{"formula": "monoclinic rubidium silver hafnium telluride (RbAgHfTe3)", "sg": "P21/m", "xc": "G0W0 with spin-orbit coupling", "computed energy band gap [eV]": 0.91}
{"formula": "Ni2MnTi3(AsO4)6", "sg": "R3", "xc": "r2SCAN+U", "computed energy band gap [eV]": 1.21}